Within r²SCAN+rVV10, a freestanding (010)-oriented ZrO2 thin film 6 cation layers thick, cut from the ferroelectric orthorhombic Pca2_1 phase (polar axis: c, supercell: 2×1 (54 Å²), surfaces: bare, defects per supercell: 1 Sr_Zr + 1 V_O, dopant position: outermost cation layer) (remark: not checked against measurements) is found to have an ECN_av(Sr) of 4.8, an average Sr–ligand distance in the first coordination shell of 2.498 Å, an average Bader charge of Sr of 1.65 e, a separation of the closest Sr–V_O pair of 1.78 Å and an average change in host bond vectors far from the dopant sites of 0.02 Å.